First-principles data

When an Al12Si(0 0 1) slab (space group Im-3) (3.8 Å film) is calculated with r²SCAN+D3(BJ), the γ_surf is 1.1 J m⁻².
When a Zn5S4Te(1 0 0) slab (space group I-4) (13.0 Å film) is calculated with r²SCAN, the γ_surf is 0.9 J m⁻².
We ran HISS on a CrNa2KO4(1 0 0) slab (space group I-42m) (11.5 Å film) (remark: doubtful: it includes the strain energy of another functional's geometry) and found that its γ_surf is 0.4 J m⁻².
When the (010) surface of Mg2SiO4 (space group Fddd) (11.6 Å film) is calculated with optB88-vdW (remark: doubtful: it includes the strain energy of another functional's geometry), the γ_surf is 1.1 J m⁻².